First-principles data

* Ga2NbO5 (P-1): r2SCAN cell volume per atom 11.6 A^3/atom
* Ag5TiS4 (P-1): r2SCAN+rVV10 formation energy per atom -0.47 eV atom⁻¹